Calculated properties

Sr2RhN (strontium rhodium nitride) (space group P4/mmm), (100) facet, outermost layer a half-occupied layer of Sr, subsurface SrRhN | r2SCAN+rVV10 | mean tensile surface stress (τ_11 + τ_22)/2 1.4 N/m
ordered Mg0.25Cd0.75Te (space group I-42m), Cd vacancy, Wyckoff 4d, x = 0, y = 0.5, z = 0.25 | r2SCAN+rVV10 with HSE06 band edges (remark: further charges may be stable) | emission linewidth at 300 K for electron capture by the -1 charge state 0.33 eV
CaFe2Ti2(PO4)6 (space group R3), (01-12) facet, outermost layer CaO (out of CaO3), subsurface O, from the bulk band edges | DFT (r2SCAN) | EA 6.6 eV
DyPS4 (space group I41/acd), Ni on the Dy site, 8a site at (0, 0.25, 0.38) | r2SCAN with HSE06 band edges (remark: 4f levels left out) | (-/2-) thermodynamic transition level above the valence band edge 2.20 eV | (-/2-) thermodynamic transition level below the conduction band edge 1.01 eV | (2-/3-) thermodynamic transition level above the valence band edge 3.19 eV | (2-/3-) thermodynamic transition level below the conduction band edge 0.02 eV